Simulation summary

According to harmonic transition-state theory on rev-vdW-DF2, the reaction Ru(dmbd)(CO)3* + O* → Ru(CO)3* + CH3C(CH2)C(CH2)(CH3)O* on Ru(0001) precovered with 5.0 O per nm² (1.59 nm² cell, dmbd: 2,3-dimethylbutadiene) (remark: this method missed its lab check on clean surfaces' barriers; only an estimate, as no saddle converged; may be too fast, as any rise to the separated fragments isn't counted) has a lg(kf/s⁻¹) at 200 °C, site-normalised, unit coverages of -21.6, a lg(kf/s⁻¹) at 300 °C, site-normalised, unit coverages of -15.0 and a lg(kf/s⁻¹) at 400 °C, site-normalised, unit coverages of -10.4.
At the optB88-vdW//r2SCAN+rVV10 level, the reaction RuCpEt(CO)2 → C9H9O2Ru* + H* (by C-H scission; RuCpEt(CO)2 = dicarbonyl(cyclopentadienyl)(ethyl)ruthenium) on clean Cu(111) surface (0.88 nm² cell) (remark: r2SCAN+rVV10 missed its lab check on barriers; a lower path may exist) shows a barrier height measured from the adsorbed state of 1.67 eV and a TS energy relative to separated reactants of 0.86 eV.
At the ωB97M-V/SMD//B3LYP-D4 with no outer waters level, aqueous [Ni(C2H3O2)(OH)(H2O)4] (octahedral, triplet, ligand bound by 1 carboxyl O; ligand, in any protonation state: acetate) shows an energy of the highest occupied molecular orbital of -9.355 eV, an ε_LUMO (orbital may be diffuse) of 0.626 eV, a continuum solvation energy of -154.2 kJ mol⁻¹ and a dipole moment of 4.06 D.
At the DFT-r2SCAN level, a free-standing 0.71 nm thick (10-10) film of Os (space group P63/mmc) (6 atomic layers, both faces Os-terminated and cut 0.79 Å above the next layer, 300 K, current along [0001]) (remark: not checked against measurements; magnetic here, unlike the bulk, perhaps spuriously; functionals differ widely on its moments) shows a ballistic conductance per unit width at E − EF = -0.2 eV of 11.7 G₀/nm, a ballistic conductance per unit width at E − EF = -0.1 eV of 12.0 G₀/nm, a ballistic conductance per unit width at E − EF = +0.1 eV of 10.5 G₀/nm and a ballistic conductance per unit width at E − EF = +0.2 eV of 9.95 G₀/nm.
At the rev-vdW-DF2 level, solid Zn2(C6H12NS2)4 (C6H12NS2 has SMILES CCN(C(=S)[S-])C(C)C) (molecular crystal, space group P21/c, 2 formula units per primitive cell) (remark: this method missed its lab check on differences between like compounds; melting and decomposition are ignored; this method overstates metal-organics' vapor pressures, on average over tenfold; this functional's sublimation energies depend on the pseudopotentials) shows a log₁₀[p_vap(25 °C)/Pa] of -9.5, a log₁₀[p_vap(175 °C)/Pa] of -0.1, a log₁₀[p_vap(225 °C)/Pa] of 1.8, a log₁₀[p_vap(275 °C)/Pa] of 3.3 and a temperature giving 1 Torr saturation vapor pressure over the solid of 509 K.
According to r2SCAN+rVV10, the etch step (*Si)GeH2Cl → *SiH + GeHCl(g) (GeHCl leaving) on Si(111), with one H on each top Si atom (1.15 nm² cell) (remark: its k-points omit Γ, so the gap may be too wide) has a highest occupied level of the slab relative to the vacuum level before reaction of -5.34 eV, a lowest unoccupied level of the slab relative to the vacuum level before reaction of -3.91 eV, a highest occupied energy level of the slab relative to vacuum after the reaction step and removal of any gaseous product of -5.05 eV and an E_LUMO − E_vac of the slab (after the step, any gaseous product desorbed) of -3.62 eV.
According to r2SCAN+rVV10, wurtzite GaN with 16.7% Zn and 16.7% Ti on the cation sublattice ((0001) film at 0% biaxial strain, one quasi-random Ga32Zn8Ti8N48 cell) (remark: not checked against measurements) has a longitudinal acoustic velocity along c (open circuit) of 7.59 km s⁻¹.
According to PBEsol on r2SCAN geometries, W impurity in TiSi2 (titanium disilicide) (space group Fddd) (rich limits set by the pure elements or spontaneous vacancies, ignoring other compounds) (remark: not checked against measurements) has an activation energy for interstitial diffusion at equilibrium under Ti-rich conditions, referenced to the most stable site of 4.15 eV and an activation energy for interstitial diffusion at equilibrium under Si-rich conditions, referenced to the most stable site of 6.16 eV.
According to RPBE on rescaled rev-vdW-DF2 geometries, O absorbed interstitially just beneath the IrAl(110) surface with Al/Ir termination (2.0 O atoms/nm², most stable site 2.15 to 4.3 Å deep) (remark: the same calculation in rev-vdW-DF2 missed its lab check on pure metals; a whole plane shifted sideways, so it may depend on the slab's size) has an absorption energy (μ_O = E(H2O) − E(H2), gas-phase references, exothermic negative) of 3.73 eV and an E − E(O on surface) of 3.74 eV.
At the RPBE level, the Ir(111) (A1)/PtSi(010) (MnP prototype) heterojunction (listed from the bottom up, matched at 15:3 surface cells, strained by up to 2.9%, each crystal's close-packed rows turned from the last one's by 4°) (remark: the same calculation in r2SCAN missed its lab check; an idealized interface) shows a work of adhesion between the lower Ir and the upper PtSi of 2.91 J/m^2.
According to TASK, CsCl-type CuSc (remark: not checked against measurements) has a ρλ at constant λ of 8.96 ×10⁻¹⁶ Ω m².
According to ωB97M-V//ωB97X-D3(BJ), the gas-phase ion-pair formation e⁻ + Y(iPr-fmd) → Y⁺ + iPr-fmd⁻ + e⁻ (iPr-fmd: N,N'-diisopropylformamidinato) (remark: not checked against measurements; a ground state's spin is unsure; spin-contaminated) has a thermochemical reaction threshold ΔE(0 K) of 8.78 eV.
According to r2SCAN on HSE06 geometries, an Au substitutional on Ga (Au_Ga) in InGaZnO4 (IGZO) (space group P2/m) (Ga and Zn ordered in rows, charge +1, spin 1/2, about Cs symmetry, nucleus: O with 1 Ga at 1.85 Å, 1 Au at 1.99 Å and 1 Zn at 2.04 Å, 3.42 Å from the atom with the most spin, mean of 2 alike) (remark: in a test radical the isotropic part was over 25% off the all-electron value) has an isotropic ¹⁷O HFCC of -7.31 MHz and an A_dip(¹⁷O) (A∥ = A_iso + 2A_dip) of -10.1 MHz.
According to r2SCAN-D4//ωB97X-D3(BJ), gaseous InH3(NMe3) (name: trihydrido(trimethylamine)indium) (remark: not checked against measurements) has a vertical IE of 9.07 eV and an adiabatic IP (cation fragments into a weakly bound complex) of 8.39 eV.
According to B3LYP-D4/C-PCM with no outer waters, aqueous H2SO4 (singlet, protonated at sulfuryl O ×2; ligand, in any protonation state: sulfate) has a max. harmonic vib. freq. of 3655 cm⁻¹.
According to DFT-r2SCAN, the L12 Al3Sc(111) / C11b MoSi2(110) junction (listed from the bottom up, matched at 4:7 surface cells, strained by up to 1.8%, each crystal's close-packed rows turned from the last one's by 10°) (remark: an idealized interface) has an interlayer spacing (between the lower Al3Sc and the upper MoSi2) of 2.38 Å, a shortest Al–Si distance across the lower Al3Sc/upper MoSi2 interface of 2.48 Å, a shortest Al–Mo distance across the lower Al3Sc/upper MoSi2 interface of 2.62 Å, a shortest Sc–Si distance across the lower Al3Sc/upper MoSi2 interface of 2.61 Å and a shortest Sc–Mo distance across the lower Al3Sc/upper MoSi2 interface of 2.84 Å.
At the r2SCAN-D4//ωB97X-D3(BJ) level, the gas-phase dissociative ionization e⁻ + GeHCl2 → GeCl2 + H⁺ + 2 e⁻ (remark: not checked against measurements) shows a thermochemical reaction threshold ΔE(0 K) of 15.01 eV.
At the r2SCAN+rVV10 level, the reaction Hf(NMe2)4 → Hf(NMe2)3* + NMe2* (Hf(NMe2)4 = tetrakis(dimethylamido)hafnium) at a full inhibitor layer of iodoethane (bound by EtI → C2H4* + I* + ½ H2; 2.7 per nm²) on bare W(110) (1.48 nm² cell) (remark: not checked against measurements; the inhibitors move aside, over an unknown barrier) shows an energy of the adsorbed products relative to the separated reactants of -0.59 eV.
At the DFT-r2SCAN level, a Zn atom (bonded to 4 O at 1.92 to 2.07 Å) (the 3rd highest in coupling of 3 such) in amorphous 2:1:3 indium-gallium-zinc oxide (defect-free, quenched sample 2) (remark: such values missed their lab check; a learned potential made the glass) shows a ⁶⁷Zn quadrupolar coupling constant C_Q of 15.9 MHz and a quadrupolar asymmetry of 0.67.
At the B3LYP-D4/C-PCM level, the second transition state in the aqueous cleavage of the Si-O bond of Si(OSiH3)(OH)2-OSiH3 (a cluster model of SiO2) by water (helped by F⁻) (3 further explicit waters, etchant at 1 mol/L, associative path; at this point: H transfer) shows a d(Si–O) for the bond to the leaving group of 1.690 Å and a magnitude of the imaginary wavenumber of 120 cm⁻¹.
At the r2SCAN-D4//ωB97X-D3(BJ) level, gaseous c-C4F8 (name: octafluorocyclobutane) (remark: this method's mean absolute error is over its lab check's limit) shows a vertical IE of 11.20 eV and an adiabatic EA of 0.95 eV.
According to DFT-HSE06, Fe on Si's site in 4H-SiC (space group P63mc) (4H polytype, charge -2, spin 2, on the hexagonal site of Si, about Cs symmetry, nucleus: Si with 4 C at 1.82 to 1.91 Å, 3.07 Å from the atom with the most spin, mean of 2 alike, the lower in isotropic coupling's size of 2 such) (remark: sensitive to the k-mesh; the isotropic part lacks core polarization) has a ²⁹Si principal hyperfine coupling constant (smallest in magnitude) of -2.03 MHz, an intermediate-magnitude principal value of the ²⁹Si hyperfine tensor of -2.34 MHz and a ²⁹Si HF tensor principal value Aii (largest in magnitude) of -3.59 MHz.
At the PBEsol on r2SCAN geometries level, an additional cobalt atom in the amorphous CaMgSi2O6 matrix (charge +2, Fermi level at mid-gap, mean over cells' lowest sites) (remark: not checked against measurements; a learned potential made the glass) shows a solution energy with respect to elemental bulk Co of 2.09 eV and an E_sol vs. isolated Co atom of -3.73 eV.
At the DFT-r2SCAN level, an O vacancy (charge +1; the missing O was bonded to 1 In and 2 Zn; nearest metals In at 2.0 Å, Zn at 2.0 Å, Zn at 2.5 Å, In at 3.4 Å and In at 3.4 Å) in amorphous In-Ga-Zn oxide (In:Ga:Zn = 1:3:2) (remark: not checked against measurements; a learned potential made the glass; this form is never the stable one in HSE06) shows a second-moment width √M2 of the full In, Ga and H ESR hyperfine envelope of 325.6 mT, a standard deviation of the full EPR spectrum due to In, Ga and H hyperfine splittings excluding the largest-contributing nucleus of 9.9 mT and a PR_spin (fraction of cell, ≈170 atoms) of 0.048.